Calculated properties

HLE17 predicts that trigonal In2Fe2STe3 (P3m1) has a density of states within about 0.2 eV of the Fermi level of 0.546 states/eV per atom, a spin polarisation near the Fermi level of 1.53 % and a largest spin moment on one atom of 3.001 μB.
vdW-DF-cx gives trigonal SnPt2SSe5 (P3m1) a density of states within about 0.2 eV of the Fermi level of 0.141 states/eV per atom.
WC gives tetragonal Ni8Al (I4/mmm) a density of states within about 0.2 eV of the Fermi level of 1.327 states/eV per atom, a spin polarisation near the Fermi level of -55.02 % and a largest spin moment on one atom of 0.421 μB.
rMS-RPBEl gives YZn4Ga (Cmmm) a density of states within about 0.2 eV of the Fermi level of 0.273 states/eV per atom.
HSEsol gives TiAu4 (I4/m) (-1% biaxial strain in the (001) plane) (remark: doubtful: the average over energy may be far from the value at the Fermi level itself, and can even change the other way) a density of states within about 0.2 eV of the Fermi level of 0.376 states/eV per atom.
LDA+SOC predicts that TiAuAl (P63/mmc) (+0.75% biaxial strain in the (10-10) plane) has a density of states within about 0.2 eV of the Fermi level of 0.957 states/eV per atom.
rMS-RPBEl predicts that tetragonal HoCoC (P4_2/mmc) (under 2.5 GPa pressure) has a density of states within about 0.2 eV of the Fermi level of 1.733 states/eV per atom, a spin polarisation near the Fermi level of -82.03 % and a largest spin moment on one atom of 3.685 μB.
DFT (PBEsol) gives monoclinic Ba4RhP (C2/m) ((001)-plane biaxial strain: -0.8%) a density of states within about 0.2 eV of the Fermi level of 0.765 states/eV per atom, an energy relative to the unstrained cell of 0.483 meV/atom and a mean in-plane stress, positive in tension of -0.170 GPa.
optB88-vdW gives tetragonal Pd5Ag2Te (I4mm) (ε_[001] = -2.4%, uniaxial) a density of states within about 0.2 eV of the Fermi level of 0.441 states/eV per atom.
HSE06 hybrid DFT gives monoclinic Nb2WSiGe5 (C2) a density of states within about 0.2 eV of the Fermi level of 0.222 states/eV per atom.
DFT-LDA gives trigonal In4Bi (P-3m1) (applied [0001]–[11-20] shear of +3.6%) a density of states within about 0.2 eV of the Fermi level of 0.398 states/eV per atom, an energy relative to the unstrained cell of 1.235 meV/atom and a shear stress of 0.410 GPa.
HSE06 hybrid DFT gives cubic ScHfGa4 (F-43m) a density of states within about 0.2 eV of the Fermi level of 0.279 states/eV per atom.
DFT-LDA gives monoclinic Sn6CSe2 (C2/m) a density of states within about 0.2 eV of the Fermi level of 0.370 states/eV per atom.
HSE06+D3(BJ) gives orthorhombic NbTe2 (Fmm2) a density of states within about 0.2 eV of the Fermi level of 0.665 states/eV per atom and a mean Fermi velocity of 3.478 10⁵ m/s.
r2SCAN meta-GGA gives cubic IrAg7 (Fm-3m) (lattice parameters set to IrPd7 values) a density of states within about 0.2 eV of the Fermi level of 0.360 states/eV per atom, a shear modulus (Hill average) of 57.27 GPa, a Young's modulus (Hill average) of 159.3 GPa, an elastic constant C11 of 278.1 GPa, an elastic constant C12 of 225.1 GPa and an elastic constant C44 of 95.26 GPa.
DFT (PBEsol) predicts that trigonal ZrCo2As2 (P-3m1) (remark: doubtful: the average over energy may be far from the value at the Fermi level itself, and can even change the other way) has a density of states within about 0.2 eV of the Fermi level of 0.866 states/eV per atom.
TM predicts that hexagonal Mn6BGe2 (P-62m) (ε_[11-20] = +1.5%, uniaxial) has a density of states within about 0.2 eV of the Fermi level of 0.577 states/eV per atom, a spin polarisation near the Fermi level of 10.94 % and a largest spin moment on one atom of 2.999 μB.
r2SCAN+rVV10+SOC gives hexagonal NbS (P-6m2) a density of states within about 0.2 eV of the Fermi level of 0.594 states/eV per atom and a mean Fermi velocity of 5.828 10⁵ m/s.
DFT (PBEsol) predicts that tetragonal TaMn2Ga (P4/mmm) ((001)-plane biaxial strain: +2.4%) has a density of states within about 0.2 eV of the Fermi level of 0.705 states/eV per atom, a mean Fermi velocity of 2.208 10⁵ m/s, a spin polarisation near the Fermi level of -78.69 %, a largest spin moment on one atom of 1.170 μB, a magnetocrystalline anisotropy (positive for an easy axis) of 0.256 meV/atom and a magnetocrystalline anisotropy per volume (positive for an easy axis) of 3.083 MJ/m³.
HSE06 hybrid DFT predicts that TiNbRu2Co2 (Imm2) (+2.25% biaxial strain in the (010) plane, other dimensions held) has a density of states within about 0.2 eV of the Fermi level of 0.859 states/eV per atom, an energy relative to the unstrained cell of 22.01 meV/atom and a mean in-plane stress, positive in tension of 10.76 GPa.
LAK gives tetragonal BaPtGe3 (I4mm) a density of states within about 0.2 eV of the Fermi level of 0.338 states/eV per atom.
MS1 predicts that rock-salt HgO (Fm-3m) (at 12 GPa) has a density of states within about 0.2 eV of the Fermi level of 0.358 states/eV per atom and a mean Fermi velocity of 3.366 10⁵ m/s.
DFT-LDA predicts that CaRuN3 (Cmcm) has a density of states within about 0.2 eV of the Fermi level of 0.458 states/eV per atom.
v2-sregTM predicts that cubic MnRhCoGe (F-43m) (+2% strain along the [111] axis, no transverse cell relaxation) has a density of states within about 0.2 eV of the Fermi level of 0.265 states/eV per atom, a mean Fermi velocity of 6.242 10⁵ m/s, a spin polarisation near the Fermi level of 92.31 % and a largest spin moment on one atom of 3.373 μB.
r2SCAN-L predicts that TiTa2Si2 (P4/mbm) has a density of states within about 0.2 eV of the Fermi level of 0.273 states/eV per atom.
r2SCAN meta-GGA gives tetragonal BaZrP2 (P4/nmm) a density of states within about 0.2 eV of the Fermi level of 0.082 states/eV per atom.
DFT (PBEsol) predicts that ScNiBi2 (P4/nmm) (at 1.5 GPa) has a density of states within about 0.2 eV of the Fermi level of 0.625 states/eV per atom.
DFT (PBEsol) predicts that a sheet of WReSe4 has a density of states within about 0.2 eV of the Fermi level of 0.372 states/eV per atom.
HSE06 hybrid DFT gives monoclinic ZrTi2PtSi4 (Pm) a density of states within about 0.2 eV of the Fermi level of 0.243 states/eV per atom.
DFT (PBEsol) gives tetragonal Ti4ZrFe5 (P4/mmm) (under 6 GPa pressure) a density of states within about 0.2 eV of the Fermi level of 0.408 states/eV per atom, a shear modulus (Hill average) of 93.83 GPa, a Young's modulus (Hill average) of 247.1 GPa, an elastic constant C11 of 411.8 GPa, an elastic constant C12 of 121.0 GPa and an elastic constant C13 of 137.3 GPa.
r2SCAN meta-GGA predicts that FeB-type MnB (Pnma) (ε_[010] = -0.75%, uniaxial) has a density of states within about 0.2 eV of the Fermi level of 0.222 states/eV per atom, a spin polarisation near the Fermi level of 1.24 % and a largest spin moment on one atom of 2.179 μB.
DFT (PBEsol) predicts that tetragonal NbRu2Al (P4/mmm) (-1.5% equibiaxial strain in (100), other strain components zero) has a density of states within about 0.2 eV of the Fermi level of 0.308 states/eV per atom, a mean Fermi velocity of 4.615 10⁵ m/s, an energy relative to the unstrained cell of 12.58 meV/atom and a mean in-plane stress, positive in tension of -9.091 GPa.